Simulation summary

Within HSE06 on r2SCAN geometries, a Zn atom (bonded to 5 O; 3.39 Å from the defect) at interstitial H (charge -1; as H on metal; nearest metals In at 1.8 Å, In at 2.8 Å, Ga at 3.0 Å, Zn at 3.2 Å and In at 3.3 Å) in a-InGaZnO4 (low density, 5.24 g/cc) (remark: such values missed their lab check; a learned potential made the glass; usually not the lowest form at this charge; includes a lasting rearrangement of the glass; the sign means little, as η is near 1) is found to have a C_Q(⁶⁷Zn) of -6.7 MHz.